Calculated properties

PET-OMAD-S+D3(BJ) (machine-learned potential) predicts that a (110)-oriented surface of MgCdTe₂ [I4̄2d, no. 122] (4.6 Å film) has a specific surface energy of 0.46 J m⁻².